Calculated properties

tin hafnium ruthenium oxide (Sn2HfRuO6) [C2/m, no. 12]
functional: PBE
mean bond length between the Sn site and its 12 nearest neighbours: 2.871 Å